First-principles data

crystal  symmetry  theory  result
WMnPd$_{14}$  P4/mmm, #123  r²SCAN  density of states at the Fermi level with spin-orbit coupling 0.87 per eV per atom
LaMgAuGa$_{2}$  Imm2, #44  r²SCAN  density of states at the Fermi level with spin-orbit coupling 0.40 per eV per atom
ordered W$_{0.75}$Mo$_{0.25}$Cr  P4/mmm, #123  r²SCAN  density of states at the Fermi level with spin-orbit coupling 0.44 per eV per atom
In$_{2}$GaSn$_{3}$  Cmmm, #65  r²SCAN  density of states at the Fermi level with spin-orbit coupling 0.48 per eV per atom
Rb$_{3}$Np$_{3}$SnSe$_{8}$  P2/m, #10  r²SCAN+rVV10  density of states at the Fermi level with spin-orbit coupling 0.28 per eV per atom
La$_{2}$Pt$_{3}$ZnGe$_{4}$  P-4m2, #115  r²SCAN  density of states at the Fermi level with spin-orbit coupling 0.37 per eV per atom
Zr7Te  Fm-3m  r²SCAN  density of states at the Fermi level with spin-orbit coupling 0.98 per eV per atom
In$_{3}$Ga$_{2}$Sn$_{2}$  C2/m, #12  r²SCAN  density of states at the Fermi level with spin-orbit coupling 0.39 per eV per atom
Cu4AuGa2  Immm  r²SCAN  density of states at the Fermi level with spin-orbit coupling 0.31 per eV per atom
Mg2Pd9Pt  P4/mmm  r²SCAN  density of states at the Fermi level with spin-orbit coupling 1.16 per eV per atom
Ti$_{10}$FeSb$_{5}$  I422, #97  r²SCAN  density of states at the Fermi level with spin-orbit coupling 0.74 per eV per atom
U$_{2}$Np$_{3}$NbN$_{6}$  C2/m, #12  r²SCAN  density of states at the Fermi level with spin-orbit coupling 0.76 per eV per atom
Sc$_{2}$AuZn$_{2}$  Cm, #8  r²SCAN  density of states at the Fermi level with spin-orbit coupling 0.60 per eV per atom
Na₂MnScTe₄  P2/m, #10  r²SCAN+rVV10  density of states at the Fermi level with spin-orbit coupling 0.30 per eV per atom
Pd5Sn  Cmmm  r²SCAN  density of states at the Fermi level with spin-orbit coupling 0.48 per eV per atom
AgAu2Zn  Imm2  r²SCAN  density of states at the Fermi level with spin-orbit coupling 0.29 per eV per atom
La2Ni4ZnSb3  P-4m2  r²SCAN  density of states at the Fermi level with spin-orbit coupling 0.51 per eV per atom
Ba$_{6}$RhPt$_{2}$Ag  R3, #146  r²SCAN  density of states at the Fermi level with spin-orbit coupling 0.62 per eV per atom
CuAuZn$_{4}$  C2/m, #12  r²SCAN  density of states at the Fermi level with spin-orbit coupling 0.21 per eV per atom
HfCuZn  P-6m2, #187  r²SCAN  density of states at the Fermi level with spin-orbit coupling 0.73 per eV per atom; atomization energy per atom with SOC 3.99 eV/atom
Hf$_{4}$Ru$_{7}$Ge$_{6}$  Im-3m, #229  r²SCAN  density of states at the Fermi level with spin-orbit coupling 0.13 per eV per atom
Ti$_{3}$TaN$_{4}$  Pm-3m, #221  r²SCAN  density of states at the Fermi level with spin-orbit coupling 0.42 per eV per atom; atomization energy per atom with SOC 6.81 eV/atom
Sn$_{2}$Sb  I4/mmm, #139  r²SCAN+rVV10  density of states at the Fermi level with spin-orbit coupling 0.47 per eV per atom
Sr$_{2}$Au$_{6}$Ge$_{3}$  P-62m, #189  r²SCAN  density of states at the Fermi level with spin-orbit coupling 0.42 per eV per atom